PBE0-D3(BJ) gives gaseous [B(vinyl)3]2 a central-atom-to-ligand B-C distance of 1.556 Å, a q(B) of the central atom, IAO of 0.25 e, a Bader charge of the central B atom of 2.02 e and a distance between the two central atoms of 3.691 Å.

PBE0-D3(BJ) predicts that gaseous [BEt3]2 has a central-atom-to-ligand B-C distance of 1.572 Å, a q(B) of the central atom, IAO of 0.36 e, a Bader charge of the central B atom of 1.99 e and a distance between the two central atoms of 4.007 Å.

PBE0-D3(BJ) predicts that gaseous BMe2(NSi2H6) (NSi2H6: disilylamido) has a central-atom-to-ligand B-C distance of 1.577 Å, a central-atom-to-ligand B-N distance of 1.434 Å, a q(B) of the central atom, IAO of 0.37 e and a Bader charge of the central B atom of 2.08 e.

ωB97X-D3(BJ) gives gaseous BEt2⁺ (singlet, cation of: diethylboron) a distance from central B to ligand C of 1.484 Å and an angle subtended at B by two C atoms of 179 degrees.

ωB97X-D3(BJ) gives gaseous BMe2(NHMe) (name: dimethyl(methylamino)borane) a distance from central B to ligand C of 1.590 Å, an interatomic distance d(B-N) of 1.404 Å, an angle subtended at B by two C atoms of 121 degrees, a smallest angle subtended at boron by its carbon and nitrogen neighbours of 119 degrees and a widest C–B–N angle of 121 degrees.

ωB97X-D3(BJ) gives gaseous BMe(OiPr) (name: isopropoxo(methyl)boron) a distance from central B to ligand C of 1.570 Å, an interatomic distance d(B-O) of 1.335 Å and a θ(C–B–O) of 124 degrees.

ωB97X-D3(BJ) predicts that gaseous B(tBu)Cl2⁺ (doublet, cation of: (tert-butyl)dichloroborane) has a distance from central B to ligand C of 1.891 Å, a distance from central B to ligand Cl of 1.684 Å, a θ(C–B–Cl) of 115 degrees and an angle subtended at B by two Cl atoms of 131 degrees.

ωB97X-D3(BJ) predicts that gaseous BMe2(SiCl3)⁺ (doublet, cation of: dimethyl(trichlorosilyl)borane) has a distance from central B to ligand C of 1.521 Å, an interatomic distance d(B-Si) of 2.470 Å, an angle subtended at B by two C atoms of 148 degrees and a θ(C–B–Si) of 106 degrees.

PBE0-D3(BJ) gives gaseous [B(iPr)3]2 a central-atom-to-ligand B-C distance of 1.579 Å, a q(B) of the central atom, IAO of 0.37 e, a Bader charge of the central B atom of 1.96 e and a distance between the two central atoms of 6.197 Å.

PBE0-D3(BJ) predicts that gaseous [BMe2(OEt)]2 has a central-atom-to-ligand B-C distance of 1.592 Å, a central-atom-to-ligand B-O distance of 1.562 Å, a q(B) of the central atom, IAO of 0.41 e, a Bader charge of the central B atom of 2.12 e and a distance between the two central atoms of 2.261 Å.

ωB97X-D3(BJ) predicts that gaseous B(iPr)Cl2⁺ (doublet, cation of: dichloro(isopropyl)borane) has a distance from central B to ligand C of 1.845 Å, a distance from central B to ligand Cl of 1.682 Å, a smallest angle subtended at boron by its carbon and chlorine neighbours of 111 degrees, a widest C–B–Cl angle of 116 degrees and an angle subtended at B by two Cl atoms of 133 degrees.

ωB97X-D3(BJ) gives the Rh(CH2CHCH2)(CO)2 + BH3 → RhH(CO)2 + BH2CH2CHCH2 TS (ligand exchange, gas phase) (singlet channel, step 2 out of 2) a B-C bond distance (bond that forms during the reaction) of 1.60 Å and a Mayer bond order of the new B–C bond made by the reaction of 1.01.

ωB97X-D3(BJ) gives gaseous BEtCl (name: chloro(ethyl)boron) a distance from central B to ligand C of 1.558 Å, an interatomic distance d(B-Cl) of 1.732 Å and a θ(C–B–Cl) of 126 degrees.

ωB97X-D3(BJ) predicts that gaseous BMe(OtBu)⁻ (singlet, anion of: (tert-butoxo)(methyl)boron) has a distance from central B to ligand C of 1.617 Å, an interatomic distance d(B-O) of 1.408 Å and a θ(C–B–O) of 106 degrees.

PBE0-D3(BJ) predicts that gaseous BMe2F has a central-atom-to-ligand B-C distance of 1.562 Å, a central-atom-to-ligand B-F distance of 1.338 Å, a q(B) of the central atom, IAO of 0.64 e and a Bader charge of the central B atom of 2.16 e.

ωB97X-D3(BJ) gives gaseous BMe2(NH3)⁺ (singlet, cation of: amminedimethylboron) a distance from central B to ligand C of 1.542 Å, an interatomic distance d(B-N) of 1.590 Å, an angle subtended at B by two C atoms of 130 degrees and a θ(C–B–N) of 115 degrees.

ωB97X-D3(BJ) predicts that gaseous BMe(OMe)2 (name: dimethoxy(methyl)borane) has a distance from central B to ligand C of 1.578 Å, a distance from central B to ligand O of 1.365 Å, a smallest angle subtended at boron by its carbon and oxygen neighbours of 119 degrees, a widest C–B–O angle of 124 degrees and an angle subtended at B by two O atoms of 117 degrees.

ωB97X-D3(BJ) gives gaseous BMe2(CH2tBu) (name: dimethyl(neopentyl)borane) a distance from central B to ligand C of 1.581 Å, a smallest ∠(C–B–C) of 116 degrees and a maximum C–B–C valence angle of 127 degrees.

PBE0-D3(BJ) gives gaseous B(nPr)3 a central-atom-to-ligand B-C distance of 1.575 Å, a q(B) of the central atom, IAO of 0.36 e and a Bader charge of the central B atom of 1.98 e.

ωB97X-D3(BJ) predicts that gaseous BMe2(SiCl3) (name: dimethyl(trichlorosilyl)borane) has a distance from central B to ligand C of 1.562 Å, an interatomic distance d(B-Si) of 2.015 Å, an angle subtended at B by two C atoms of 124 degrees, a smallest angle subtended at boron by its carbon and silicon neighbours of 117 degrees and a widest C–B–Si angle of 119 degrees.

ωB97X-D3(BJ) predicts that gaseous B(tBu)Cl2⁻ (doublet, anion of: (tert-butyl)dichloroborane) has a distance from central B to ligand C of 1.622 Å, a distance from central B to ligand Cl of 1.874 Å, a θ(C–B–Cl) of 114 degrees and an angle subtended at B by two Cl atoms of 110 degrees.

ωB97X-D3(BJ) gives gaseous BMeBr2⁺ (doublet, cation of: dibromo(methyl)borane) an interatomic distance d(B-C) of 1.518 Å, a distance from central B to ligand Br of 1.925 Å, an angle subtended at B by two Br atoms of 94 degrees and a θ(Br–B–C) of 133 degrees.

PBE0-D3(BJ) predicts that gaseous BEt has a central-atom-to-ligand B-C distance of 1.533 Å, a q(B) of the central atom, IAO of 0.10 e and a Bader charge of the central B atom of 0.73 e.

ωB97X-D3(BJ) predicts that gaseous BMe2⁻ (singlet, anion of: dimethylboron) has a distance from central B to ligand C of 1.600 Å and an angle subtended at B by two C atoms of 109 degrees.

ωB97X-D3(BJ) predicts that gas-phase ligand exchange between B(CH3)3 and Zn(C2H5)2 to form B(CH2CH3)(CH3)2 and Zn(C2H5)(CH3) has a length of the newly formed B–C bond in the first product of 1.58 Å, a MBO of the newly formed B–C bond in product 1 of 1.11, a q_B (Hirshfeld, product 1) of 0.20 e, a new Zn–C bond length in the second product of 1.94 Å, a Mayer bond order (MBO) of the newly formed Zn–C bond in the second product of 1.01 and a partial atomic charge of zinc in the second product (Hirshfeld method) of 0.48 e.

ωB97X-D3(BJ) predicts that gaseous BMe2(NEt2) (name: (diethylamino)dimethylborane) has a distance from central B to ligand C of 1.591 Å, an interatomic distance d(B-N) of 1.407 Å, an angle subtended at B by two C atoms of 118 degrees and a θ(C–B–N) of 121 degrees.

ωB97X-D3(BJ) gives gaseous BMe2Br⁻ (doublet, anion of: bromodimethylborane) (remark: the ion is at best metastable) a distance from central B to ligand C of 1.600 Å, an interatomic distance d(B-Br) of 2.099 Å, a θ(Br–B–C) of 110 degrees and an angle subtended at B by two C atoms of 119 degrees.

ωB97X-D3(BJ) predicts that the gas-phase Ta(CH3)3Cl2···BH3 adduct formed prior to ligand exchange to TaH(CH3)2Cl2 and BH2CH3 (singlet state) has a B-C bond distance (bond that forms during the reaction) of 3.15 Å and a Mayer bond order of the new B–C bond made by the reaction of 0.00.

ωB97X-D3(BJ) gives gaseous BMe2Cl⁻ (doublet, anion of: chlorodimethylborane) (remark: the ion is at best metastable) a distance from central B to ligand C of 1.601 Å, an interatomic distance d(B-Cl) of 1.907 Å, an angle subtended at B by two C atoms of 118 degrees and a θ(C–B–Cl) of 111 degrees.

ωB97X-D3(BJ) gives gaseous BMe3(NCMe)⁻ (doublet, anion of: (acetonitrile)trimethylboron) a distance from central B to ligand C of 1.642 Å, an interatomic distance d(B-N) of 1.586 Å, an angle subtended at B by two C atoms of 111 degrees, a smallest angle subtended at boron by its carbon and nitrogen neighbours of 107 degrees and a widest C–B–N angle of 110 degrees.

ωB97X-D3(BJ) predicts that gaseous BMe(NH2)2 (name: diamino(methyl)borane) has an interatomic distance d(B-C) of 1.588 Å, a distance from central B to ligand N of 1.422 Å, a θ(C–B–N) of 120 degrees and an angle subtended at B by two N atoms of 120 degrees.

ωB97X-D3(BJ) gives gaseous BEt2⁻ (singlet, anion of: diethylboron) a distance from central B to ligand C of 1.596 Å and an angle subtended at B by two C atoms of 110 degrees.